Computed values

We ran r²SCAN on Pd4P (P-421c) and found that its volume is 14.6 Å³/atom.
We ran r²SCAN on La2H2Se (P-3m1, #164) and found that its volume is 20.5 Å³/atom.